First-principles data

Within r²SCAN+rVV10 with HSE06 band edges, As vacancy in Al4SbAs3 [P-43m] is found to have a transition level above valence band (+1/-1) of 0.64 eV and a transition level below conduction band (+1/-1) of 0.72 eV.

Within DFT (r2SCAN), the (101̄0) surface plane of ScAuSi [P6̄m2, hexagonal] (top layer half a layer of Sc, then Au and, on the other side, top layer half a layer of Sc, then Si) is found to have a mean surface energy of 1.71 J/m² and a mean tensile surface stress averaged over directions of -0.4 N/m.

Within hybrid DFT (HSE06), the (100) surface plane of CuNbO₃ [P2₁/c, monoclinic] (top layer O, then CuNbO, from the bulk band edges) is found to have an electron affinity of 4.26 eV.

P on the Ga site in chalcopyrite GaAlP₂ was studied in hybrid DFT (HSE06), where its transition level above valence band (+2/+1) equals 1.16 eV, its transition level below conduction band (+2/+1) equals 1.13 eV, its transition level above valence band (+1/0) equals 1.54 eV, its transition level below conduction band (+1/0) equals 0.75 eV, its transition level above valence band (0/-1) equals 2.05 eV and its transition level below conduction band (0/-1) equals 0.23 eV.

Al on Zn's site in wurtzite ZnTe [P63mc] (in the growth that favours it most) was studied in r²SCAN+rVV10 with HSE06 band edges, where its formation energy with Fermi level in mid gap equals 0.40 eV.

The (100) surface of Cu2O [P21/m] (ending in half a plane of Cu over O) was studied in DFT (r2SCAN), where its tensile surface stress averaged over directions equals 0.6 N/m.

Within hybrid DFT (HSE06), a random alloy of Bi2S1.5Se1.5 [Pnma] is found to have a gaps to the conduction edge at other points (near k = (0, 0.14, 0)) of 1.86 eV, a gaps to the conduction edge at other points (near k = (0, 0.26, 0)) of 1.88 eV and a gaps to the conduction edge at other points (near k = (0.31, 0.31, 0)) of 1.88 eV.

Within hybrid DFT (HSE06), the (210) surface plane of SrCu₂S₂ [Pnma, orthorhombic] (top layer S, then S and Sr, from the bulk band edges) is found to have an electron affinity of 3.09 eV.

Within DFT (r2SCAN), Sr migration by the vacancy mechanism in SrTiO3 (tetragonal, charge -2) (remark: In 80 sites r2SCAN's value is 4.21 eV, so it may not be converged with the cell's size; not checked against measurements) is found to have a migration barrier (one hop, over the shortest distance, 3.90 Å) of 3.98 eV.

Within r²SCAN+rVV10 with HSE06 band edges, Th on the Cu site in TlCuThSe₃ [Cmcm, orthorhombic] is found to have an emission width at 300 K (electron capture at charge +3) of 0.33 eV.

Within DFT (r2SCAN), the (010) surface plane of Ca₈Al₃ [P1̄, triclinic] (top layer half a layer of Ca, then Al and 2 Ca and, on the other side, top layer half a layer of Ca, then Ca₂Al) is found to have a mean surface energy of 0.72 J/m² and a mean tensile surface stress averaged over directions of 0.4 N/m.

Within DFT (r2SCAN), the (011) surface plane of SrLaPt₂ [Amm2, orthorhombic] (top layer half a layer of La, then Sr) is found to have a work function of 2.68 eV.

The (100) surface of ScF3 [Pm-3m] (ending in half a plane of F over ScF2) was studied in DFT (r2SCAN), where its outer atoms move out from slab middle (F) equals 0.02 Å.

Within hybrid DFT (HSE06), an In-site vacancy in InS [I4/mmm, tetragonal] is found to have a transition level above valence band (0/-1) of 0.00 eV and a transition level below conduction band (0/-1) of 0.62 eV.

The (110) surface plane of AgCrHfS₄ [Imma, orthorhombic] (top layer half a layer of Ag, then S) was studied in DFT (r2SCAN), where its tensile surface stress averaged over directions equals 0.4 N/m.

The (110) surface plane of CrTiWO₆ [P4₂nm, tetragonal] (top layer O (out of 3 O), then 2 O (out of 3 O) and Cr₂Ti₂W₂O₆) was studied in r²SCAN+U, where its calculated gap at face equals 0.70 eV.

Within DFT (r2SCAN), the (10-11) surface of V2CAs [P63/mmc] (ending in As over V and C) is found to have a work function of 4.73 eV.

A randomly substituted solid solution of CaV₁.₂₅Al₀.₇₅O₄ [Pnma, orthorhombic] was studied in r²SCAN+U, where its mean sizes of spin moments in atomic spheres (V) equals 1.50 μB.

The (110) surface plane of MnGa₂F₆ [C2/c, monoclinic] (top layer MnF, then 2 F, from the bulk band edges) was studied in r²SCAN+U, where its ionization energy equals 6.33 eV.

The (112) surface plane of CaPd₂F₁₁ [I4/mcm, tetragonal] (top layer F, then 2 F, 2 F and Pd) was studied in DFT (r2SCAN) (remark: The work function lies outside the usual range, so it may be wrong), where its outer atoms move out from slab middle (F) equals 0.32 Å.

Within r²SCAN+rVV10 with HSE06 band edges, Sb replacing Sn in Ag₂SnTeS₂ [Imm2, orthorhombic] is found to have a transition level above valence band (+1/0) of 0.42 eV, a transition level below conduction band (+1/0) of 0.51 eV, a transition level above valence band (0/-1) of 0.86 eV and a transition level below conduction band (0/-1) of 0.07 eV.

The (100) surface plane of Pb₄ZrTi₃O₁₂ [I4mm, tetragonal] (top layer ZrTi₃O₈, then Pb₄O₄, from the bulk band edges) was studied in hybrid DFT (HSE06), where its electron affinity equals 2.63 eV.

Within hybrid DFT (HSE06), the (001) surface plane of MnSnF₄ [P1̄, triclinic] (top layer Sn, then 2 F, from the bulk band edges) is found to have an ionization energy of 6.29 eV.

Within DFT (r2SCAN), diffusion of the Ni_Ta-V_Ta complex in WC-type TaN is found to have a migration barrier (within the (0 0 1) plane) of 2.81 eV, a top of the highest hop in which the guest moves of 1.55 eV and a upper bound on the migration barrier (in all three dimensions) of 3.90 eV.